First-principles data

r²SCAN gives ScMnCu4 (F-43m) a nearest neighbours (Cu–Cu) of 2.44 Å, a nearest neighbours (Mn–Cu) of 2.87 Å and a nearest neighbours (Sc–Cu) of 2.87 Å.
r²SCAN+rVV10 gives CsRbSiSe2S (C2/m) a nearest neighbours (Si–S) of 2.21 Å, a nearest neighbours (Si–Se) of 2.21 Å, a nearest neighbours (Rb–Se) of 3.39 Å and a nearest neighbours (Cs–Se) of 3.58 Å.
r²SCAN+rVV10 gives NaTlCuBr3 (P21/m) a nearest neighbours (Cu–Br) of 2.44 Å, a nearest neighbours (Na–Br) of 2.88 Å and a nearest neighbours (Tl–Br) of 3.20 Å.
r²SCAN+rVV10 predicts that Fr2SeBr4Cl2 (I4/mmm) has a nearest neighbours (Se–Cl) of 2.43 Å, a nearest neighbours (Se–Br) of 2.59 Å and a nearest neighbours (Fr–Cl) of 3.75 Å.
r²SCAN predicts that Fe14GaAl (Cmmm) has a nearest neighbours (Fe–Fe) of 2.45 Å, a nearest neighbours (Fe–Al) of 2.50 Å and a nearest neighbours (Fe–Ga) of 2.50 Å.
r²SCAN gives CaCu2 (C2/m) a nearest neighbours (Cu–Cu) of 2.42 Å and a nearest neighbours (Ca–Cu) of 2.99 Å.
r²SCAN gives La2Cu3Ga5 (P-4m2) a nearest neighbours (Cu–Ga) of 2.39 Å, a nearest neighbours (Cu–Cu) of 2.44 Å, a nearest neighbours (Ga–Ga) of 2.64 Å and a nearest neighbours (La–Cu) of 3.22 Å.
r²SCAN gives Sc3Pt12Al (P4/mmm) a nearest neighbours (Pt–Al) of 2.74 Å, a nearest neighbours (Pt–Pt) of 2.74 Å and a nearest neighbours (Sc–Pt) of 2.80 Å.
r²SCAN+U+rVV10 predicts that Rb2VCl6 (Immm) has a nearest neighbours (V–Cl) of 2.31 Å and a nearest neighbours (Rb–Cl) of 3.43 Å.
r²SCAN gives Zr6Ge2Si (P-62m) a nearest neighbours (Zr–Si) of 2.67 Å and a nearest neighbours (Zr–Ge) of 2.82 Å.
r²SCAN+rVV10 gives Na2CeHfTe4 (P2/m) a nearest neighbours (Hf–Te) of 2.95 Å, a nearest neighbours (Na–Te) of 3.10 Å and a nearest neighbours (Ce–Te) of 3.15 Å.
r²SCAN predicts that V2Rh (C2/m) has a nearest neighbours (V–Rh) of 2.47 Å and a nearest neighbours (V–V) of 2.56 Å.
r²SCAN gives T2-MgAl2C2 a nearest neighbours (Al–C) of 2.00 Å and a nearest neighbours (Mg–C) of 2.50 Å.
r²SCAN+rVV10 predicts that Ba3CmSe7 (Imm2) has a nearest neighbours (Se–Se) of 2.36 Å, a nearest neighbours (Cm–Se) of 2.94 Å and a nearest neighbours (Ba–Se) of 3.26 Å.
r²SCAN predicts that CuMn2Se2S2 (F-43m) has a nearest neighbours (Cu–S) of 2.32 Å, a nearest neighbours (Cu–Se) of 2.33 Å and a nearest neighbours (Mn–S) of 2.42 Å.
r²SCAN gives Rb2CuPtO4 (Amm2) a nearest neighbours (Cu–O) of 1.82 Å, a nearest neighbours (Pt–O) of 1.98 Å and a nearest neighbours (Rb–O) of 2.79 Å.
r²SCAN+U predicts that CuTa2O6 (Immm) has a nearest neighbours (Ta–O) of 1.94 Å and a nearest neighbours (Cu–O) of 1.97 Å.
r²SCAN predicts that Sr2Ir2Ge (C2/c) has a nearest neighbours (Ir–Ge) of 2.54 Å and a nearest neighbours (Sr–Ir) of 3.11 Å.
r²SCAN predicts that Ti3Pd2Cu (Cmmm) has a nearest neighbours (Ti–Cu) of 2.74 Å and a nearest neighbours (Ti–Pd) of 2.74 Å.
r²SCAN+rVV10 predicts that C15H7FO2 (P-1) has a nearest neighbours (C–H) of 1.08 Å, a nearest neighbours (C–O) of 1.21 Å, a nearest neighbours (C–F) of 1.34 Å and a nearest neighbours (C–C) of 1.36 Å.
r²SCAN predicts that CeEu4S5 (I4/mmm) has a nearest neighbours (Ce–S) of 2.91 Å and a nearest neighbours (Eu–S) of 2.92 Å.
r²SCAN predicts that VCo (Pm-3m) has a nearest neighbours (V–Co) of 2.50 Å.